hybrid DFT (HSE06) gives CsRbTeSe (P3m1) a unit cell dimension a of 5.764 angstrom, a c of 6.547 angstrom, a crystal density of 3.746 g/cm3 and an avg. NN distance r_NN of 3.129 angstrom.

DFT (r2SCAN) gives Ca3MgO12 (C2) a unit cell dimension a of 12.64 angstrom, a b-axis lattice constant of 5.592 angstrom, a c of 5.768 angstrom, a crystal density of 3.073 g/cm3, an avg. NN distance r_NN of 1.663 angstrom and a conventional unit cell angle β of 116.8 °.

DFT (r2SCAN) predicts that CuAlSe2 (R3m) has a unit cell dimension a of 3.973 angstrom, a c of 19.16 angstrom, a crystal density of 4.726 g/cm3 and an avg. NN distance r_NN of 2.363 angstrom. In the lab, CuAlSe2 (chalcopyrite, I-42d) shows a density of 4.7 g/cm³.

DFT (r2SCAN) gives Ga2BiSb (P-4m2) (P-4m2 order with 67% unlike pairs) a unit cell dimension a of 4.421 angstrom, a c of 24.91 angstrom, a crystal density of 6.417 g/cm3 and an avg. NN distance r_NN of 2.691 angstrom.